First-principles data

We ran SG4 on the IrB3 (11-20) surface [P-6m2] (7.3 Å slab) and found that its DOS near EF (about ±0.2 eV) is 0.434 states/eV per atom.